Calculated properties

Crystal & Space group & System & Theory & Result & expt. \\
\hline
Ba$_{2}$Bi$_{3}$ & No. 71 & - & PBEsol & bulk modulus B$_{0}$ 36 GPa & - \\
Heusler Rh$_{2}$MnGe & - & - & r²SCAN & highest magnetic moment on any atom 3.87 μ_B; volume magnetization μ$_{0M}$ 1.06 T; spin polarization ratio at the Fermi energy (absolute value) 83 %; energy advantage of parallel spin alignment over the best alternative arrangement 144 meV per magnetic atom & saturation moment per atom = 1.16 μB (L2_1 Heusler) \\
Rb2HfS4 & Pbca & (010) surface & r2SCAN+rVV10 & surface energy σ 0.32 J/m² & - \\
Sc$_{2}$Zr$_{3}$N$_{4}$ & No. 12 & - & r²SCAN & intrinsic resistivity at 300 K 35.5 micro-ohm cm & - \\
CuAl$_{2}$AsSe$_{2}$ & No. 119 & (001) surface & r²SCAN & surface energy σ 0.32 J/m² & - \\
SrPtSi & P213 & (100) surface & r²SCAN & work function Φ 3.30 eV & - \\
Ag$_{2}$InGaTe$_{4}$ & No. 82 & - & r2SCAN+rVV10 & calculated density 5.95 g/cm3; ΔE vs. competing phases 2 meV atom⁻¹; atomization energy per atom 3.07 eV atom⁻¹ & - \\
KTiPSe$_{5}$ & No. 12 & - & r²SCAN & rigidity modulus 7 GPa; elastic modulus (E) 18 GPa & - \\
ZrSnO$_{4}$ & No. 13 & temperature: 900, bands: hse06, carriers: electrons, doping: 19 & r2SCAN's bands fitted to HSE06's (with spin-orbit coupling) & E$_{g}$ of the adopted band structure in HSE06 with spin-orbit interaction 5.25 eV & - \\
GeS & No. 63 & - & Boltzmann equation in r2SCAN+D4 & relative coherence contribution to the lattice thermal conductivity at 300 K (BTE, r2SCAN) 0.78 %; direction-averaged lattice thermal conductivity κ$_{L}$ at 300 K from dispersion-corrected r2SCAN 8.5 W/(m·K); mean relative phonon linewidth at 300 K (BTE, r2SCAN) 1.85 %; lattice contribution to the thermal conductivity along the least conducting axis at 300 K, calculated by solving the BTE with the r²SCAN functional 1.11 W/(m·K); κ$_{ph}$ anisotropy ratio (max/min, 300 K, r2SCAN-BTE) 13.13 & GeS (Pnma): thermal conductivity = 2 W/(m K) (single crystal, 298 K, approximate) \\
HfZr$_{2}$Se$_{6}$ & No. 164 & - & DD-r2SCANH with spin-orbit coupling & calculated band gap E$_{g}$ 0.95 eV & - \\
LuScO$_{3}$ & No. 185 & - & Boltzmann equation in r2SCAN & relative coherence contribution to the lattice thermal conductivity at 300 K (r2SCAN) 7.40 %; κ$_{ph}$ anisotropy ratio (max/min, 300 K, r2SCAN-BTE) 1.17; lattice contribution to the thermal conductivity along the least conducting axis at 300 K, calculated by solving the BTE with the r²SCAN functional 8.13 W/(m·K); mode-averaged phonon linewidth normalized by frequency at 300 K with the r2SCAN meta-GGA 2.0 %; BTE-calculated mean phonon thermal conductivity κ$_{ph}$ at 300 K using the r²SCAN functional 9.04 W/(m·K) & LuScO3 (cubic sesquioxide, Ia-3): thermal conductivity = 3.9 W/(m K) (single crystal, undoped) \\